Simulation summary

The P_{i} defect in β-Ga2O3 (C2/m, no. 12) (in the growth that favours it most, with chemical potentials relative to the elements of -0.64 eV for P) was studied in r2SCAN with HSE06 band edges (remark: a lower state may be missing; not checked against measurements), where its formation energy with Fermi level at valence band top (charge +2) equals -0.39 eV, its formation energy with Fermi level at valence band top (charge +1) equals 1.85 eV, its formation energy with Fermi level at valence band top (charge 0) equals 5.74 eV and its formation energy with Fermi level at valence band top (charge -1) equals 8.40 eV.
the ionizing electron–Ru(OAc)2 collision in the gas phase that yields the Ru(OAc) cation, a neutral OAc fragment and 2 free electrons was studied in PBE0-D3(BJ)//ωB97X-D3(BJ) (remark: not checked against measurements), where its thermochemical threshold energy at 0 K equals 11.75 eV.
the Bi_5 cluster on Ru(0001) with a 1/4 ML (2×2) O overlayer in hcp hollow sites (unreacted with the surface) was studied in RPBE (remark: the same calculation in r2SCAN+rVV10 missed its lab check; a larger cell may hold a lower, longer shape), where its energy of the heaped or upright form less the flat-lying form equals 1.07 eV.
Within r2SCAN, an O atom (bonded to 1 In, 1 Ga and 2 Zn; 2.69 Å from the defect) at interstitial H (charge +1; as a hydroxyl; nearest metals Zn at 2.4 Å, In at 2.5 Å, Ga at 2.5 Å, Ga at 2.5 Å and Zn at 2.6 Å) in amorphous oxide with a metal composition of In:Ga:Zn = 2:1:2 (remark: such values missed their lab check; a learned potential made the glass) is found to have a quadrupole coupling C_Q of ¹⁷O of -1.80 MHz and a field-gradient asymmetry η of 0.10.
wurtzite Al0.83Sc0.17N doped with 2.08% Lu on the cation sites (stress-free, one quasi-random Al39Sc8LuN48 cell) was studied in LDA, where its longitudinal sound speed along c at open circuit equals 9.25 km/s.
Within r2SCAN, the Pb_{Si} defect in low quartz (SiO2) (charge 0) (remark: such values missed their lab check) is found to have an initial-state O 1s binding-energy shift from the perfect crystal (mean over 4 atoms 2.0 Å from the defect's centre) of 0.12 eV, an initial-state O 1s binding-energy shift from the perfect crystal (one atom 3.4 Å from the defect's centre) of 0.16 eV, an initial-state O 1s binding-energy shift from the perfect crystal (mean over 4 atoms 3.5 Å from the defect's centre, the lower in value of 2 sorts there) of 0.11 eV, an initial-state O 1s binding-energy shift from the perfect crystal (one atom 3.5 Å from the defect's centre, the higher in value of 2 sorts there) of 0.15 eV and an initial-state O 1s binding-energy shift from the perfect crystal (one atom 4.0 Å from the defect's centre) of -0.05 eV.
A Ga atom (bonded to 4 O; to 5 O without the defect; 2.27 Å from the defect) at an O vacancy holding one H (charge +1; as H on metal; the missing O was bonded to 3 In and 1 Ga; nearest metals In at 2.2 Å, Ga at 2.3 Å, In at 2.3 Å, In at 2.7 Å and Ga at 3.6 Å) in non-crystalline InGaZnO4 was studied in HSE06 on r2SCAN geometries (remark: such values missed their lab check; a learned potential made the glass), where its quadrupole coupling C_Q of ⁷¹Ga equals 3.7 MHz.
The Si_{i}–Sb_{Si} complex in diamond cubic Si (Fd-3m, no. 227) (charge 0, spin 1/2, about Cs symmetry, nucleus: Si with 4 Si at 2.35 to 2.41 Å, 3.21 Å from the atom with the most spin, mean of 2 alike) was studied in DD-PBE0 on HSE06 geometries (remark: the isotropic part lacks core polarization), where its isotropic ²⁹Si hyperfine coupling a equals -74.9 MHz and its axial ²⁹Si hyperfine coupling b (A∥ = a + 2b) equals -1.77 MHz.